First-principles data

Within PBE0-D3(BJ)//ωB97X-D3(BJ), the gas-phase ion-pair formation e⁻ + TeH(NHtBu) → Te(NHtBu)⁺ + H⁻ + e⁻ (remark: not checked against measurements; a ground state's spin is unsure) is found to have a thermochemical threshold energy at 0 K of 9.33 eV.
the transition state in the aqueous cleavage of the Si-Si bond of SiH(SiH3)2-SiH3 (a cluster model of silicon) by water (4 further explicit waters, in pure water, direct path with no adduct; at this point: Si-O forms, Si-Si breaks and H transfer) was studied in ωB97M-V/SMD//B3LYP-D4, where its Si-Si Wiberg bond order (bond to the leaving group) equals 0.30, its intrinsic atomic orbital charge on the central Si equals 0.54 e, its intrinsic atomic orbital charge on the leaving Si equals -0.16 e and its Si-O Wiberg bond order (forming bond) equals 0.63.
Within ωB97X-D3(BJ), gaseous Rh(C2H5)(EtCp)I(CO) is found to have a dipole moment of 5.19 D.
C_i in Al8As7Sb (space group F-43m) (ordered alloy, at the chemical-potential limit that minimizes the defect formation energy, μ_C = 0 eV referenced to the element) was studied in r²SCAN with HSE06 band edges (remark: a lower state may be missing; not checked against measurements), where its formation energy with Fermi level at valence band top (charge +2) equals 3.67 eV, its formation energy with Fermi level at valence band top (charge +1) equals 3.54 eV, its formation energy with Fermi level at valence band top (charge 0) equals 3.90 eV, its formation energy with Fermi level at valence band top (charge -1) equals 5.38 eV, its formation energy with Fermi level at valence band top (charge -2) equals 6.99 eV and its formation energy with Fermi level in mid gap equals 3.90 eV.
the breaking of the Ge-O bond in a cluster model of GeO2, Ge(OGeH3)2(OH)-OGeH3, by HF with H3O⁺ participation in the aqueous phase (associative mechanism, not the lowest pathway located, 3 additional explicit waters, preformed etchant complex at 1 mol/L) was studied in PBE0-D3(BJ)/SMD//B3LYP-D4 (remark: this method missed its lab check), where its Gibbs energy barrier at 25 °C (largest rise from the reactants or any minimum reached first) equals 40.9 kJ/mol.
The adsorbed product of the step O-H* + WF6 → O-WF5* + HF on hydroxylated rutile SnO2(110), with 4.7 terminal OH and 4.7 bridging OH per nm² (coverage 0.78 per nm²) was studied in r²SCAN on r²SCAN+rVV10 geometries (remark: the product may have lower forms), where its shift of the vacuum level by the adsorbate (relative to the adsorbate-free surface) equals 0.80 eV.
near-interface O vacancy in HfO2/GaN(0001) (3.0 Å into the amorphous HfO2 from interface 1, the Ga face, (0001), of GaN against HfO2, total charge +1, reaction: H in the O vacancy → the vacancy + H on a nearby anion) was studied in r²SCAN + harmonic transition-state theory (remark: one path at one site in one model; the products have a lower arrangement; only H's modes are counted, with one too many at the saddle; no tunnelling; not checked against measurements), where its kinetic isotope effect on the reverse rate, hydrogen over deuterium (at 125 °C) equals 1.7 and its kinetic isotope effect on the reverse rate, hydrogen over deuterium (at 400 °C) equals 1.3.
Within HSE06 on r²SCAN geometries, an O atom (bonded to 3 Ga at 1.88 to 1.96 Å) in amorphous In-Ga-Zn oxide (In:Ga:Zn = 2:3:1) (defect-free, quenched sample 6) (remark: such values missed their lab check; a learned potential made the glass) is found to have a quadrupole coupling C_Q of ¹⁷O of 6.27 MHz.